Formula  Symmetry  Case  Method  Remark  Result
In2O3 (Ia-3) with Pb on 6.25% of the In sites (1.9×10²¹ cm⁻³)  -  periodic array of neutral dopants, site beside 6 O, at the undoped r2SCAN lattice, site symmetry 2, no spin-orbit coupling  HSE06 on r2SCAN geometries  not checked against measurements; another form is close in energy, and other methods may prefer it; its carriers are neither clearly free nor bound  computed mean energy of the majority-spin Pb s level in the gap relative to the VBM 2.58 eV; computed lowest energy of the majority-spin Pb s-like state in the forbidden gap, measured from the valence-band maximum 2.50 eV; computed top of the spin-majority Pb s states within the gap relative to the valence band maximum 2.76 eV; filling fraction of the majority-spin Pb s state in the bandgap 100 %; on-site Pb contribution to the majority-channel Pb s state in the forbidden gap 35 %
the gas-phase protolysis NbCl3I2 + HI → NbCl2I3 + HCl  -  -  ωB97X-D3(BJ)  -  298 K reaction entropy at 1 bar -12.4 J/(mol K); zero-point vibrational energy contribution to the heat of reaction 1.9 kJ/mol
β-Mo₂N, clean (001) surface  -  ordered monolayer of the carboxylic acid C19H38O2 (R-COOH → RCOO* + ½ H2, R = octadecyl), surface density 5.54 molecules per nm², 1 in each cell  rev-vdW-DF2  not checked against measurements; r2SCAN+rVV10's magnetism here may be an artefact; the uncoated surface has a lower, rebuilt form  average reaction energy per adsorbate (uncoated surface and gas as reference, negative = favourable) -3.80 eV; areal reaction energy ΔE/A (uncoated surface and gas as reference, ΔE < 0 favorable) -21.1 eV/nm²
gas-phase dissociative electron attachment e⁻ + BMe3(OMe2) → BMe2(OMe2) + CH3⁻  -  -  B2GP-PLYP-D3(BJ)//ωB97X-D3(BJ)  not checked against measurements  0 K thermochemical threshold energy 4.18 eV
reaction Si₂H₆* → 2 SiH₃* on Co/Si-terminated CoSi(100) precovered with 4.3 PF₃ per nm²  -  slab area 1.17 × 10⁻¹⁴ cm² per cell  r2SCAN+rVV10//rev-vdW-DF2  not checked against measurements; the slab's lower magnetic state isn't used  ΔE of reaction with adsorbates at infinite separation -1.17 eV
adsorbate-free Cu(111)  -  band of the C-C stretch of CH bonded to two C and Cu (mixed with the bend of CH bonded to two C and Cu; C-C stretch of CH bonded to two C; the higher in wavenumber of 2 such; one mode per cell) at the reacting site after the step RuCp2 → Ru(C5H5)* + C5H5*, computational cell 0.9 nm² in area  DFT (PBEsol)  not checked against measurements; the product may have lower forms  I_IR per cell (E ⊥ surface) 0.0 km/mol
clean p(2×2)-reconstructed Si₀.₅Ge₀.₅(100) surface with asymmetric dimers  -  I atom (bonded to Si) of intact adsorbed SiH2I2, adsorbed at an areal density of 0.82/nm²  HSE06 ΔSCF on r2SCAN+rVV10 geometries  not checked against measurements; one random arrangement of the alloy; at best metastable, as a reacted form is lower; less sure, as electrons probably drifted into a level that the hole pulls down  chemical shift ΔE_b of the iodine 3d5/2 binding energy relative to iodine bonded to silicon in SiH₂I₂ vapour -0.94 eV
non-crystalline In-Ga oxide of metal composition In:Ga = 2:1  -  O atom (bonded to 2 In and 1 Ga; 2.89 Å from the defect) at an O vacancy (charge 0; the missing O was bonded to 2 In and 1 Ga; nearest metals Ga at 1.6 Å, In at 2.0 Å, In at 2.6 Å, In at 3.1 Å and In at 3.4 Å)  HSE06 on r2SCAN geometries  such values missed their lab check; a learned potential made the glass  C_Q (e²qQ/h) of ¹⁷O 6.34 MHz
perovskite BaTiO₃ with 1 Zn_Ti and 2 Nb_Ti substitutions in 8 formula units  -  lowest-energy config. found, stress = 0, SG Cm  HSE06 on r2SCAN+rVV10 geometries  not checked against measurements  computed VBM–CBM gap 3.42 eV
Mn5 cluster adsorbed on the bare WC(0001) surface with W termination  -  no reaction with the surface  r2SCAN+rVV10  this method missed its lab check  E(heaped or upright) − E(flat-lying) 1.07 eV
OsAl  Pm-3m, cubic  zirconium diffusion via vacancies, substitutional on the Al site, paired with V_Al  RPBE on r2SCAN geometries  not checked against measurements; in the lowest pair an atom of Os has filled the Al vacancy and left its own site empty  E_b(solute–vacancy), with E_b > 0 for attraction 0.24 eV
Hf₀.₅Zr₀.₅O₂ in the orthorhombic Pbcn structure with 3.12% Mg and 6.25% Ta substitution on the cation sublattice  -  unstressed, disorder represented by a single Zr₁₅Hf₁₄Ta₂MgO₆₄ quasirandom cell  HSE06 on r2SCAN+rVV10 geometries  not checked against measurements  computed VBM–CBM gap (counting any defect levels) 5.80 eV
α-cristobalite SiO2(101) with 4.9 single silanols per nm²  -  band of the Si-O stretch of OH bonded to Si (mixed with the bend of OH bonded to Si; motion of the slab's own bonds; 6 modes per cell) at the reacting site before the step Mo(CO)6 → Mo(CO)5* + CO, 1.6 nm² cell  DFT (PBEsol)  not checked against measurements; rough, from few k-points  infrared intensity per cell, sum of the two in-plane polarizations 750 km/mol
In replacing Hf near the interface of an amorphous HfO₂ layer on amorphous InGaZn₄O₇  -  at a depth of 2.6 Å in amorphous HfO₂ from interface 1, 7-fold coordinated by O  DFT (r2SCAN)  one site in one model; shallow levels aren't counted; includes a wider rearrangement of the stack  preferred charge state for a Fermi level at the valence band top of amorphous InGaZn₄O₇ 1 e; most stable charge state when E_F lies at the CBM of a-InGaZn₄O₇ -1 e
Mo2C  Pbcn  Ca migration by the vacancy mechanism, on Mo's site, paired with a vacancy of Mo, axes a < c < b  PBEsol on r2SCAN geometries  not checked against measurements  E_b(solute–vacancy), with E_b > 0 for attraction 1.25 eV
aqueous cleavage of the Si-H bond of Si-H on the dimer of a nine-atom cage cut from Si(100) and capped with H (a cluster model of silicon) by water (helped by NH3)  -  associative pathway, 3 additional explicit waters, etchant concentration 1 mol/L  PBE0-D3(BJ)/SMD//B3LYP-D4  this method missed its lab check; the change with temperature is unreliable  log10(k_Eyring/s⁻¹) per bond at 80 °C with 1 mol/L etchant -3.2
(-111) surface of monoclinic HfO₂, originally clean, then Br-substituted (O replaced by 2 Br, 3.1 per nm²)  -  recoil ejection of HfBr2 from the surface, 30.62 eV recoil along the outward surface normal applied to HfBr₂ as a unit, bridging ligands included, 4 Hf-O and 3 Br-Hf surface bonds, Hf 2.50 Å beneath the topmost atom, 1.31 nm² supercell, T = 0 K, single MD trajectory, fragment taken as the kicked atoms with any ligands carried along, less any that detached  r2SCAN molecular dynamics  -  E_kin,n of the outgoing fragment at 13.89 fs 28.03 eV; E_kin,n of the outgoing fragment at 25.18 fs 24.70 eV; E_kin,n of the outgoing fragment at 39.43 fs 20.96 eV; E_kin,n of the outgoing fragment at 54.51 fs 17.67 eV; E_kin,n of the outgoing fragment at 70.46 fs 14.44 eV; E_kin,n of the outgoing fragment at 90.18 fs 10.65 eV
diamond cubic Si  Fd-3m  Sb on Si's site next to Te on Si's site, net spin 0 μB at charge +1 and 1 μB at charge 0  hybrid DFT (HSE06)  it has rearranged away from the named sites; depends on the cell's size; such energies were too low in their lab check  vertical photoionization energy for electron emission from charge state 0 0.11 eV; vertical emission energy for radiative capture of a hole by the defect in charge state 0 1.03 eV; vertical excitation energy from the VBM to the defect level, initial charge state +1 1.09 eV
cubic SrTiO3 (Pm-3m) with Sn on 12.5% of the Ti sites (2.1×10²¹ cm⁻³)  -  periodic array of neutral dopants, at the undoped r2SCAN lattice, no spin-orbit coupling  HSE06 on r2SCAN geometries  not checked against measurements; forms that distort the whole host were lower  VBM shift upon doping, with host-core alignment -0.063 eV; fraction of spectral weight preserved at the valence band edge 100 %; atom-projected weight of Sn at the valence band edge E_V 0.0 %; conduction-band shift ΔE_c relative to the undoped crystal, aligned at the host cores 0.079 eV; Bloch spectral weight of the CB edge 61 %; Sn contribution to the conduction band minimum 0.0 %
CH3C(O)CHC(CH2)O adsorbed on Si-terminated IrSi(011) (axes b < a < c) precovered with 2.5 OH per nm²  -  slab area 1.57 × 10⁻¹⁴ cm² per cell  RPBE//rev-vdW-DF2  the same calculation in rev-vdW-DF2 missed its lab check on clean surfaces  formation energy relative to CH₄(g), H₂O(g) and H₂(g) 5.99 eV; coverage-induced change in adsorption energy from the clean surface (positive if weaker) 0.02 eV
non-crystalline In-Zn oxide of metal composition In:Zn = 1:3  -  81 O atoms, quenched sample no. 7, free of defects  DFT (r2SCAN)  not checked against measurements; a learned potential made the glass  atom-to-atom spread (1σ) of the initial-state O 1s shift 0.31 eV; minimum minus mean O 1s binding energy in the initial-state approximation -0.80 eV; largest upward shift of the O 1s core-level binding energy from its site-averaged value (initial-state model) 0.60 eV
reaction Al(CH3)(Cp)* → Al(Cp)* + CH3* on θ-CuAl2(101)  -  -  non-spin-polarized r2SCAN+rVV10//rev-vdW-DF2 in VASP  the same calculation in rev-vdW-DF2 missed its lab check; these minima needn't be the lowest  E_a (forward, from the last local minimum before the TS) 0.236 eV; reverse reaction barrier, E_b,rev, from the minimum reached by downhill relaxation from the TS to the product side 0.840 eV
non-crystalline In-Ga oxide of metal composition In:Ga = 1:2  -  O atom (neighbours Ga at 1.91 Å (which has 4 O), Ga at 1.95 Å (4 O), In at 2.15 Å (5 O); 1.7 Å from the defect) at an O vacancy (charge +2; the missing O was bonded to 1 In and 2 Ga; nearest metals Ga at 1.8 Å, In at 2.1 Å, Ga at 2.6 Å, Ga at 3.2 Å and In at 3.3 Å)  LAK ΔSCF on r2SCAN geometries  not checked against measurements; a learned potential made the glass; includes a lasting rearrangement of the glass; without the cell's charged background, about 0.2 eV higher per unit of positive charge  core-electron binding energy shift ΔCEBE of O 1s from the O mean in the defect-free film 0.53 eV
an O vacancy near the interface of amorphous Al2O3 on ZnO(11-20)  -  2.1 Å into the amorphous Al2O3 from interface 1, total charge +2, reaction: H in the O vacancy + H on a nearby anion → the vacancy + H2  r2SCAN + transition-state theory with a kT/h prefactor  one path at one site in one model; only one step of a longer route, starting from an intermediate; not checked against measurements  zero-point-corrected log10 of the reverse reaction rate in s⁻¹ at 125 °C 8.5; zero-point-corrected log10 of the reverse reaction rate in s⁻¹ at 400 °C 10.5
zinc-blende GaAs  F-43m  C on As's site next to a vacancy of Ga, net spin 1 μB at charge -1 and 2 μB at charge -2, in a metastable form at charge -1  DD-r2SCAN  may be a broken-symmetry spin state; the pair isn't bound at some charges; from an extrapolated curve; such barriers missed their lab check, and real ones can be far lower  Marcus electron-capture barrier, q = -1 1.12 eV; E_b,p (classical, CC diagram, q = -2 before capture) 0.16 eV; E_b (Marcus), hole capture, q = -2 0.08 eV
reaction AlH3(N(CH3)3)* → AlH2(N(CH3)3)* + H* on Al-terminated Al3Ta(110) precovered with 5.7 I per nm²  -  slab area 1.4 × 10⁻¹⁴ cm² per cell  rev-vdW-DF2  this method missed its lab check on clean surfaces' barriers; the layer rearranges into a higher form than its reference, and a lower one may exist; it binds differently on the clean surface; the clean surface's value is doubtful  ΔE_TS relative to the clean surface (gas-phase reference for both) 0.18 eV
cubic GaP  -  complex of a phosphorus-site vacancy and the hydrogen interstitial, charge +1, spin 1/2, about Cs symmetry, nucleus: P with 4 Ga at 2.35 to 2.38 Å, 2.37 Å from the atom with the most spin, mean of 2 alike  PBEsol on HSE06 geometries  this charge is never the stable one; the isotropic part lacks core polarization; in a test radical the isotropic part was over 25% off the all-electron value  isotropic ³¹P hyperfine coupling constant 33.7 MHz; dipolar ³¹P hyperfine coupling T (A∥ = A_iso + 2T) 6.49 MHz
non-crystalline In-Zn oxide of metal composition In:Zn = 1:2  -  O atom (bonded to 3 In and 1 Zn at 2.06 to 2.20 Å), quenched sample no. 7, free of defects  r2SCAN with semicore states  such values missed their lab check; a learned potential made the glass  C_Q (e²qQ/h) of ¹⁷O -0.91 MHz
Si vacancy with added H near the interface of nitrided SiO2 on 4H-SiC(11-20)  -  depth 2.2 Å in 4H-SiC, interface 1  hybrid DFT (HSE06)  one site in one model; a broken-symmetry spin state; not checked against measurements  binding energy of H relative to a free H atom (positive if bound), charge state -1 before and after binding 4.48 eV
non-crystalline In-Ga oxide of metal composition In:Ga = 3:1  -  In atom (neighbours O at 2.07, 2.09, 2.11 and 2.12 Å; nearest metal In at 3.11 Å; 2.48 Å from the defect) at an O vacancy (charge +2; the missing O was bonded to 3 In; nearest metals In at 2.5 Å, In at 2.6 Å, In at 2.9 Å, Ga at 3.1 Å and In at 3.2 Å)  LAK ΔSCF on r2SCAN geometries  not checked against measurements; a learned potential made the glass; includes a lasting rearrangement of the glass; without the cell's charged background, about 0.2 eV higher per unit of positive charge  core-electron binding energy shift ΔCEBE of In 3d from the In mean in the defect-free film 0.73 eV
fluorine loss from adsorbed SiF₂ (SiF₂* → SiF* + F*) on the Si/Ti-terminated C54-TiSi₂(131) slab with bulk axes a < b < c  -  -  harmonic transition-state theory on RPBE//rev-vdW-DF2  -  log10 of the forward rate constant in s⁻¹ at 200 °C 12.4; log10 of the forward rate constant in s⁻¹ at 300 °C 12.5; log10 of the forward rate constant in s⁻¹ at 400 °C 12.5; log10 of the site-normalized backward rate constant in s⁻¹ at unit coverages, 300 °C 8.1; log10 of the reactive sticking probability at 300 °C 0.0
luzonite-type Ga₀.₇₅Al₀.₂₅As  -  carbon-on-arsenic substitution, chemically ordered alloy, elemental reservoirs (Δμ_i = 0 for all species)  rev-vdW-DF2 with HSE06 band edges  not checked against measurements  defect formation energy with E_F halfway between the VBM and CBM 1.80 eV; favored charge state for the Fermi level at the gap center -1 e